Computed values

Q: What does BEEF-vdW give for Sn2Cu2AuNi3 [Amm2, No. 38] (remark: doubtful: it includes the strain energy of another functional's geometry)?
A: The ΔHf is -0.03 eV per atom.